Compound; Symmetry; Functional; Density of states N(E) averaged over approximately EF ± 0.2 eV [states/eV per atom]; Average Fermi velocity [10⁵ m/s]; Degree of spin polarisation around EF [%]; Highest spin magnetic moment among all atomic sites [μ_B]
Pt2FePd; Imm2; r2SCAN; 0.758; 4.114; -46.31; 3.385